DFT results

Crystal, Symmetry, Case, Functional, Remark, Energy to exchange two nearby atoms [eV]
Ba5Cr5O14, C2/m, "Ba/Cr site exchange, charge: 0", r2SCAN+U, "ends as another defect, in which an exchanged atom lies far from the site that it was given", 4.54